DFT results

Task: estimate the PBEsol result for the band of the bend of CH bonded to three Si (2 modes per cell) at the reacting site after the step PH3(g) → PH2* + H* (at the two atoms of one dimer (bare Si and bare C)) on clean, 2×1-reconstructed (001) face of silicon (2.4 nm² cell) (remark: the product may have lower forms).
Answer: intensity-weighted average harmonic wavenumber 912 cm⁻¹

Q: What does rev-vdW-DF2 give for the band of the bend of OH bonded to Si (mixed with the Si-O stretch of OH bonded to Si; 3 modes per cell) at the reacting site after the step O-H* + O-HfCl3* → (O)2HfCl2* + HCl (earlier: HfCl4 binds at O-H and loses Cl as HCl) on amorphous SiO₂ with 4.1 OH/nm² (1.5 nm² cell) (remark: such values missed their lab check in r2SCAN+rVV10; one small patch, and a learned potential made the glass; the product may have lower forms; less sure, as it couples to atoms that were held)?
A: The intensity-weighted average harmonic wavenumber is 866 cm⁻¹.

Q: What does r²SCAN+rVV10 give for the band of the symmetric N-H stretch of weakly hydrogen-bonded NH2 bonded to Si (one mode per cell) at the reacting site after the step N-H* + SiMe2(NMe2)2 → N-SiMe2(NMe2)* + HNMe2 on β-Si₃N₄(0001) (NH₂: 6.0 nm⁻², NH: 6.0 nm⁻²) (1.5 nm² cell) (remark: such values missed their lab check in r2SCAN+rVV10; the product may have lower forms)?
A: The vibrational frequency in the harmonic approximation is 3463 cm⁻¹ and the harmonic frequency ω of the deuterated analog (D for H) is 2507 cm⁻¹.

Q: What does r2SCAN give for a H–Si defect pair (Hᵢ–Si_Hf) in m-hafnium dioxide (charge -1, C1 symmetry, local vibrational mode: the 6th highest of 6, mainly a stretch of O-Si) (remark: its lab check passed, but had no case like this; may lie within the host's longitudinal optical band)?
A: The vibrational frequency in the harmonic approximation is 852 cm⁻¹ and the ω_harm (defect ²⁸Si → ³⁰Si) is 844 cm⁻¹.

Task: estimate the rev-vdW-DF2 result for the band of the bend of GeH bonded to two Ge (the lower in wavenumber of 2 such; one mode per cell) at the reacting site after the step GeH3* → GeH* + H2(g) (at the two atoms of one dimer (Ge-GeH3 and Ge-H)) on otherwise H-covered Ge(001)-2×1 (2.6 nm² cell) (remark: the product may have lower forms).
Answer: vibrational frequency in the harmonic approximation 429 cm⁻¹

Task: estimate the r2SCAN result for N on O's site next to a vacancy of Al in α-Al2O3 [R-3c] (charge +4, C1 symmetry, local vibrational mode: the 3rd highest of 3, mainly a stretch of O-N) (remark: its lab check passed, but had no case like this).
Answer: vibrational frequency in the harmonic approximation 951 cm⁻¹ and harmonic vibrational frequency with the defect's ¹⁴N replaced by ¹⁵N 946 cm⁻¹

Task: estimate the HSE06 at r²SCAN's lattice result for a H–Sc defect pair (Hᵢ–Sc_Al) in w-aluminum nitride (charge -1, Cs symmetry, local vibrational mode: the highest of 3, mainly a stretch of Sc-H).
Answer: vibrational frequency in the harmonic approximation 1769 cm⁻¹

Q: What does HSE06 at r²SCAN's lattice give for a N–N defect pair (Nᵢ–N_C) in 4H-silicon carbide [P6₃mc] (4H polytype, charge 0, Cs symmetry, local vibrational mode: the 3rd highest of 5)?
A: The vibrational frequency in the harmonic approximation is 1029 cm⁻¹.

Q: What does ωB97X-D3(BJ) give for gaseous AsHI (name: hydridoiodoarsenic)?
A: The harmonic vibrational wavenumber (mode 1 of 3, in increasing order) is 273 cm⁻¹, the harmonic vibrational wavenumber (mode 2 of 3, in increasing order) is 735 cm⁻¹ and the harmonic vibrational wavenumber (mode 3 of 3, in increasing order) is 2238 cm⁻¹.

Task: estimate the rev-vdW-DF2 result for the band of the twist of SiH2 bonded to two Si (mixed with the wag of SiH2 bonded to two Si; rock of SiH3 bonded to Si; one mode per cell) at the reacting site after the step Si2H6(g) → Si2H5* + H* (at the two atoms of one dimer (bare Si and bare Si)) on clean Si0.25Ge0.75(001)-2×1 (2.5 nm² cell) (remark: the product may have lower forms).
Answer: vibrational frequency in the harmonic approximation 650 cm⁻¹